Ti2Zr2CN3 (R3m, No. 160), neutral N monovacancy (next to 6 Ti), 32-site supercell, all Δμ = 0 relative to the elemental phases
functional: GGA-PBEsol
defect formation energy: 2.68 eV

zinc orthotellurate (R3, No. 146), neutral Te monovacancy, 40-site supercell, all Δμ = 0 relative to the elemental phases
functional: r²SCAN
defect formation energy: 12.00 eV

AlGa3N3As (P3m1, No. 156), neutral Ga on the As site, 32-site supercell, all Δμ = 0 relative to the elemental phases
functional: PET-MAD-S 1.6 (machine-learned potential)
defect formation energy: 0.03 eV

B2 PtAl (Pm-3m), neutral Al-on-Pt antisite, 32-atom cell, Pt-rich
functional: LDA
remark: doubtful: it includes the strain energy of another functional's geometry
defect formation energy: 3.41 eV

W2TaSi6 (C2/m, No. 12), neutral Si monovacancy (next to 5 Si, 3 Ta and 2 W), 27-site supercell, all Δμ = 0 relative to the elemental phases
functional: r²SCAN
defect formation energy: 2.86 eV

Mg2GeSiN4 (I-4, No. 82), neutral Si monovacancy, 40-site supercell, all Δμ = 0 relative to the elemental phases
functional: revTPSS
remark: doubtful: it includes the strain energy of another functional's geometry
defect formation energy: 11.43 eV

NbWAlC (P-6m2), neutral Al vacancy (next to 6 Al and 6 Nb), 32-atom cell, from the pure elements
functional: r²SCAN
remark: doubtful
defect formation energy: 3.06 eV

GaInAsSb (R3m, No. 160), neutral In monovacancy, 28-site supercell, all Δμ = 0 relative to the elemental phases
functional: GGA-PBE
remark: doubtful: it includes the strain energy of another functional's geometry
defect formation energy: 2.38 eV